* CoPtPd2Si4 (Pm): PBEsol formation energy -0.65 eV/atom
* SrFeAlSe4 (P4/nbm), P = 2 GPa: PBEsol lattice constant a 7.528 Å, lattice constant c 5.973 Å, density 4.772 g/cm³, mean distance to the nearest neighbour 2.490 Å, shortest distance from Al to its first shell of neighbours 2.400 Å, longest distance from Al to its first shell of neighbours 2.400 Å
* SrNi3O4 (Cmmm), in the unit cell of SrCu3O4: r2SCAN-L density of states within about 0.2 eV of the Fermi level 0.495 states/eV per atom, spin polarisation near the Fermi level -92.21 %, largest spin moment on one atom 1.095 μB
* RbLaSe2 (R-3m): r²SCAN mean electron effective mass 0.65 m_e
* Sr4Pd3Sn (Pmm2): HLE17 density of states within about 0.2 eV of the Fermi level 0.570 states/eV per atom
* K2AlInSb2 (Cm): PET-MAD-S 1.6 (machine-learned potential) bulk modulus 23 GPa
* Sc2V3Fe (P63/mmc): PBEsol density 5.421 g/cm³, mean distance to the nearest neighbour 2.599 Å, lattice constant a 5.185 Å, lattice constant c 7.857 Å, mean distance from the V site to its 6 nearest neighbours 2.550 Å
* Cd3Hg2S3Te2 (I-4m2): HSE06 theoretical smallest direct gap 0.750 eV